r2SCAN run on Pb3SnSe2Te2 (Cm, no. 8) finished: formation enthalpy = -0.52 eV/atom
r2SCAN run on Cs2CAs2 (C2/m) finished: formation enthalpy = -0.18 eV/atom
PBEsol run on MgLaGa4 (F-43m) finished: average DOS within approximately ±0.4 eV of the Fermi level = 0.694 states/eV per atom, highest phonon frequency at q = 0 for the cell used in the calculation = 215.9 1/cm
PBEsol run on HfRh2P2 (P-3m1, no. 164) finished: average DOS within approximately ±0.4 eV of the Fermi level = 0.496 states/eV per atom